Simulation summary

r2SCAN+rVV10 run on (101) surface of α-cristobalite SiO2 with 4.9 Q³ silanols per nm², reaction La-O-H* + ZnEt2 → La-O-ZnEt* + C2H6 (next cycle's ligand exchange; following O-H* + LaCp3 → O-La(C5H5)2* + CpH and then O-La(C5H5)2* + H2O → O-La(C5H5)(OH)* + CpH and then O-La(C5H5)(OH)* + H2O → O-La(OH)2* + CpH; the grafted La is bonded to two O and two OH of the surface), simulation cell of area 1.63 nm² (remark: the starting surface has a lower form) finished: theoretical thin-slab band gap including surface states before the reaction = 5.70 eV, theoretical gap between the highest occupied and lowest unoccupied levels of the thin slab at the transition state (surface states included) = 4.20 eV, theoretical E_gap (thin slab, incl. surface states, after reaction, any gas product removed) = 4.46 eV